Simulation summary

According to r2SCAN+D3(BJ), rhombohedral TaSeS (No. 166) (SL with (m, n) = (2, 2)) has a D(E) averaged from about 0.4 eV below to about 0.4 eV above E_F of 0.477 states/eV per atom.
At the r2SCAN meta-GGA level, orthorhombic LaScW2Fe2 (No. 53) (SL with (m, n) = (2, 2)) (remark: doubtful: it relaxed to a cell whose proportions differ from the given one's by over 8%) shows an E_f of 0.30 eV atom⁻¹.
According to optB88-vdW, orthorhombic Mn2CoNiSi2 (No. 26) (SL with (m, n) = (1, 1)) (remark: doubtful: it includes the strain energy of another functional's geometry) has an E_f of -0.38 eV atom⁻¹.
According to r2SCAN meta-GGA, orthorhombic TiNiPt2Al2 (No. 38) has a mean atomic volume of 14.1 Å³ per atom.
According to HSE06 hybrid DFT, tetragonal LaYZn2As2O2 (No. 99) (SL with (m, n) = (1, 1)) has an optical transition energy (median) of 4.917 eV.
At the MACE-MPA-0 (machine-learned potential) level, tetragonal Sc3TiNiPt (No. 123) (SL with (m, n) = (1, 1)) shows a mean atomic volume of 18.0 Å³ per atom.
According to DFT-LDA, a sheet of CaMgSbI (remark: doubtful: it includes the strain energy of another functional's geometry) has an E_f of -1.20 eV atom⁻¹.
According to OFR2, trigonal NaLaNiCuAs2 (No. 156) (SL with (m, n) = (1, 1)) has an E_f of -0.72 eV atom⁻¹.